Computed values

| formula | space group | system | method | remark | result |
|---|---|---|---|---|---|
| Sc2ZnN | Cmcm | (001) surface, 13.3 Å film | r²SCAN | - | surface energy 1.5 J m-2 |
| CuMoO4-III(010) surface | - | 9.7 Å film | optB88-vdW | not the ground state | net spin moment 0.1 Bohr magnetons per atom |
| chalcopyrite-type CuPN2 | - | point defect Ge_N, 1 in 16 | r²SCAN | - | c-axis length 7.806 Å; average distance from the dopant site to its 2 nearest neighbors 2.166 Å; change in cell volume per atom 5.995 % |
| YFe4Ge2 | - | (100) surface slab, about 7 Å thick | HSE | - | net spin moment 1.6 Bohr magnetons per atom |
| Sc4IrCoNi2(11-20) surface | R-3m | 8.9 Å film | GGA-PBEsol | - | surface energy 1.6 J m-2 |
| Ag3Al7 | C2/m | - | EAM (force field) | - | Hill shear modulus 28.93 GPa; Young's modulus (Voigt–Reuss–Hill average) 79.19 GPa; Poisson's ratio ν_H in the Hill approximation 0.369; longitudinal wave velocity of the polycrystalline aggregate 5.218 km/s; transverse wave speed c_T in a polycrystalline solid 2.379 km/s; Debye temperature from elastic wave velocities 312.6 K |
| Ba2CuGeSi2 | Fmmm | point defect V_Cu^{0}, 24-atom cell | LDA | - | DOS near E_F (about ±0.4 eV) 0.428 states/eV per atom |
| antiferroelectric NaCN | Pmmn | P substituting for N, 1 in 16 | r2SCAN0 | doubtful: the cell isn't fully relaxed | calculated largest energy gap near the Fermi level 6.060 eV; calculated energy separation between the highest filled and lowest empty states 6.060 eV |
| LaAuPH | P3m1 | - | GGA-PBEsol | doubtful: the gap is so narrow that the bands may be inverted | effective mass of electrons 0.60 m_0 |
| Hf2SnSSe5 | Cm | freestanding sheet, 1 layer | SCAN+rVV10 | - | E_vac − E_CBM 5.6 eV |
| ZrWMo2S8 | P-6m2 | neutral Mo vacancy, 36-atom cell, from the pure elements | rVV10 | - | formation enthalpy 5.3 eV |
| IrPtSn4 | P4/mmm | Cu substituting for Ir, 1 in 4 | v2-sregTM | doubtful | DOS near E_F (about ±0.4 eV) 0.333 states/eV per atom |
| RhNiP | P4/nmm | (100) surface, 3.5 Å film | HISS | doubtful | E_vac − E_CBM 5.0 eV |
| Ag2CdSiS3Se | Cm | point defect I_Se, 1 in 4 | GGA-PBEsol | - | ΔE_sub 1.2 eV |
| SrN | C2/m | (010) surface, 9.3 Å film | HSE | doubtful: it includes the strain energy of another functional's geometry | surface energy 0.8 J m-2 |
| IrCo6Ni5 | Cmmm | point defect Pd_Co (next to 4 Co, 2 Ir and 6 Ni), 1 in 18 | r2SCAN+rVV10 | - | DOS near E_F (about ±0.4 eV) 0.851 states/eV per atom; spin polarization around the Fermi energy -62.77 %; net spin magnetisation per cell 46.35 μ_B; largest atomic spin magnetic moment 2.060 μ_B |
| TiPt3 | I4/mmm | - | HISS | - | calculated bandgap 0.0 eV |
| InAlGa2P3As | Pm | - | HSE | - | average volume per atom 22 Å^3/atom |
| Ta3W4Cr | P4/mmm | - | HSE | - | DOS near E_F (about ±0.2 eV) 0.439 states/eV per atom |
| MgMnTeO6 | P312 | - | sX-LDA | not the ground state | calculated largest energy gap near the Fermi level 2.868 eV; calculated energy separation between the highest filled and lowest empty states 2.868 eV; largest atomic spin magnetic moment 3.586 μ_B |
| ZnS | P3m1 | point defect Si_S (site 6 of 8), 1 in 24 | r²SCAN | - | ΔE_sub 4.9 eV |
| ScIn2AlN4 | Amm2 | point defect In_i^{0}, 32-atom cell, from the pure elements | r²SCAN | - | formation enthalpy 5.4 eV |
| Pb2Sn3HgS6 | P1 | - | LDA | - | calculated energy separation between the highest filled and lowest empty states 0.149 eV |
| Cd2OSe(100) surface | Cmc2_1 | 3.7 Å film | HSE | - | E_vac − E_CBM 3.7 eV |